{"formula": "Na5SbS4Br2", "sg": "Amm2", "xc": "r²SCAN+rVV10 shifted to the HSE06 gap", "n∞": 1.88, "high-frequency dielectric constant ε∞": 3.53, "refractive index n (λ = 589 nm)": 1.94, "static electronic birefringence": 0.041, "optical anisotropy Δn (589 nm)": 0.052, "Abbe coefficient": 18}
{"formula": "SrPbBr2F2", "sg": "P4mm", "xc": "r²SCAN shifted to the HSE06 gap with spin–orbit coupling", "n∞": 2.02, "high-frequency dielectric constant ε∞": 4.07, "refractive index n (λ = 589 nm)": 2.09, "static electronic birefringence": 0.100, "optical anisotropy Δn (589 nm)": 0.118, "Abbe coefficient": 19}
{"formula": "Bi2ZnMnO6", "sg": "R3", "xc": "r²SCAN+U shifted to the HSE06 gap", "n∞": 2.56, "high-frequency dielectric constant ε∞": 6.55, "refractive index n (λ = 589 nm)": 2.73, "static electronic birefringence": 0.064, "optical anisotropy Δn (589 nm)": 0.088, "threshold energy for direct absorption of 1 per micrometer [eV]": 2.76}
{"formula": "KCdAuS2", "sg": "P2/c", "xc": "r²SCAN+rVV10 shifted to the HSE06 gap", "n∞": 2.27, "high-frequency dielectric constant ε∞": 5.14, "refractive index n (λ = 589 nm)": 2.38, "static electronic birefringence": 0.031, "optical anisotropy Δn (589 nm)": 0.028, "Abbe coefficient": 14}
{"formula": "ZnInSbF6", "sg": "P3", "xc": "r²SCAN+rVV10 shifted to the HSE06 gap", "n∞": 1.79, "high-frequency dielectric constant ε∞": 3.19, "refractive index n (λ = 589 nm)": 1.84, "static electronic birefringence": 0.066, "optical anisotropy Δn (589 nm)": 0.078, "Abbe coefficient": 17}
{"formula": "Rb3EuSb2O6", "sg": "P-3m1", "xc": "r²SCAN shifted to the HSE06 gap", "n∞": 1.84, "high-frequency dielectric constant ε∞": 3.37, "refractive index n (λ = 589 nm)": 1.93, "static electronic birefringence": 0.090, "optical anisotropy Δn (589 nm)": 0.138, "threshold energy for direct absorption of 1 per micrometer [eV]": 2.79}
{"formula": "K6Na2MnW6O24·12H2O", "sg": "R-3m", "xc": "r²SCAN+U shifted to the HSE06 gap", "n∞": 1.73, "high-frequency dielectric constant ε∞": 2.99, "refractive index n (λ = 589 nm)": 1.76, "static electronic birefringence": 0.002, "optical anisotropy Δn (589 nm)": 0.009, "Abbe coefficient": 29}
{"formula": "C16H14F3NO3", "sg": "P-1", "xc": "r²SCAN+rVV10 shifted to the HSE06 gap", "n∞": 1.69, "high-frequency dielectric constant ε∞": 2.85, "refractive index n (λ = 589 nm)": 1.72, "static electronic birefringence": 0.255, "optical anisotropy Δn (589 nm)": 0.286, "Abbe coefficient": 29}
{"formula": "Ca6N3ICl2", "sg": "P-3m1", "xc": "r²SCAN shifted to the HSE06 gap", "n∞": 2.11, "high-frequency dielectric constant ε∞": 4.44, "refractive index n (λ = 589 nm)": 2.19, "static electronic birefringence": 0.024, "optical anisotropy Δn (589 nm)": 0.025, "Abbe coefficient": 16}
{"formula": "SrEuAg2Te2F2", "sg": "P4mm", "xc": "r²SCAN shifted to the HSE06 gap", "n∞": 2.37, "high-frequency dielectric constant ε∞": 5.61, "refractive index n (λ = 589 nm)": 2.54, "static electronic birefringence": 0.006, "optical anisotropy Δn (589 nm)": 0.007, "threshold energy for direct absorption of 1 per micrometer [eV]": 2.70}
{"formula": "CsAg3TiSe4", "sg": "P-43m", "xc": "r²SCAN+rVV10 shifted to the HSE06 gap", "n∞": 2.31, "high-frequency dielectric constant ε∞": 5.33, "refractive index n (λ = 589 nm)": 2.50, "threshold energy for direct absorption of 1 per micrometer [eV]": 2.94, "calculated excess of the optical onset over the energy gap [eV]": 0.83, "threshold energy for direct absorption of 10 per micrometer [eV]": 3.10}
{"formula": "Na2ICl", "sg": "R-3m", "xc": "r²SCAN shifted to the HSE06 gap with spin–orbit coupling", "n∞": 1.75, "high-frequency dielectric constant ε∞": 3.05, "refractive index n (λ = 589 nm)": 1.78, "static electronic birefringence": 0.001, "optical anisotropy Δn (589 nm)": 0.001, "Abbe coefficient": 31}